DFT results

1. SiO2 in Pm-3m, P on Si's site: the study of a defect (r²SCAN, against HSE06's band edges) defect's formation energy in mid-gap, under the growth that favours it 0.62 eV
2. scheelite scandium vanadate, native vanadium interstitial: the study of a defect (r²SCAN, against HSE06's band edges) defect's formation energy in mid-gap, under the growth that favours it 0.71 eV, interstitial's formation energy in mid-gap, from its element -2.73 eV